Simulation summary

PBE+D4 gives NaSr3BiO6 in R-3c a volume of 15.5 Å³/atom. SevenNet-l3i5 (machine-learned potential) gives SnPbC2Si12 in R3m a volume of 19.5 Å³/atom.